DFT results

| Formula | Space group | System | Method | E$_{vac}$ − E$_{CBM}$ [eV] |
|---|---|---|---|---|
| GaInAs$_2$(110) surface | No. 26 | t$_{film}$ = 7.2 Å | HSE06 | 3.7 |
| Cd3ZnS3Te | Cm | (010) surface, 6.2 Å film | LDA | 4.0 |
| BeZn2SSe2 | Imm2 | (100) surface, 5.7 Å film | HSE06 | 3.5 |
| K$_2$NaScF$_6$(100) surface | No. 87 | t$_{film}$ = 8.9 Å | optPBE-vdW | 2.4 |